According to DD-PBE0 on HSE06 geometries, the point defect Mg_{Si} in c-Si (charge 0, spin 1, about C3v symmetry, nucleus: Si with 4 Si at 2.32 to 2.36 Å, 2.32 Å from the atom with the most spin, mean of 3 alike) (remark: the isotropic part lacks core polarization) has a ²⁹Si isotropic hf coupling (Axx + Ayy + Azz)/3 of 2.64 MHz and an anisotropic ²⁹Si hyperfine constant b (A∥ = a + 2b) of -0.86 MHz.
According to r²SCAN on HSE06 geometries, interstitial C next to interstitial H in 4H-SiC (P63mc) (4H polytype, charge 0, spin 1/2, about Cs symmetry, nucleus: Si with 4 C at 1.77 to 1.89 Å, 1.77 Å from the atom with the most spin) (remark: the isotropic part lacks core polarization) has a ²⁹Si isotropic hf coupling (Axx + Ayy + Azz)/3 of 32.7 MHz and an anisotropic ²⁹Si hyperfine constant b (A∥ = a + 2b) of 0.93 MHz.
At the HSE06 level, the point defect Irᵢ in alpha-quartz SiO₂ (P3₂21) (charge +1, spin 1, about C2 symmetry, nucleus: Si with 4 O at 1.60 to 1.63 Å, 3.4 Å from the atom with the most spin, mean of 2 alike) (remark: the isotropic part lacks core polarization) shows a ²⁹Si isotropic hf coupling (Axx + Ayy + Azz)/3 of 1.20 MHz and an anisotropic ²⁹Si hyperfine constant b (A∥ = a + 2b) of -0.36 MHz.
According to PBEsol on HSE06 geometries, the (Mg_{Si}–Hᵢ) defect complex in β-Si₃N₄ (charge 0, spin 1/2, about Cs symmetry, nucleus: Si with 4 N at 1.72 to 1.74 Å, 1.74 Å from the atom with the most spin) (remark: the isotropic part lacks core polarization) has a ²⁹Si isotropic hf coupling (Axx + Ayy + Azz)/3 of 18.9 MHz and an anisotropic ²⁹Si hyperfine constant b (A∥ = a + 2b) of -0.20 MHz.